{"compound": "ScZr3Mn8", "space_group": "Cm", "method": "r2SCAN", "average Bader charge of Sc [e]": 1.44, "average Bader charge of Zr [e]": 1.14, "average Bader charge of Mn [e]": -0.61}
{"compound": "Ni5Pd4", "space_group": "I4/mmm", "method": "r2SCAN", "reflectance at 450 nm [%]": 61, "reflectance at 550 nm [%]": 71, "reflectance at 633 nm [%]": 73, "reflectance at 650 nm [%]": 74}